Computed values

Task: estimate the DFT (PBEsol) result for ordered CuIn0.5Al0.5O2 (space group C2/m).
Answer: minimum first-shell coordination distance d_min of Cu 1.837 Å and distance from copper to the furthest atom in its first coordination sphere 1.844 Å